{"formula": "CoCu2Al4", "sg": "C2/m", "case": "gold dopant on a copper site, 1 out of 10", "xc": "DFT (PBEsol)", "substitution energy [eV]": -0.38}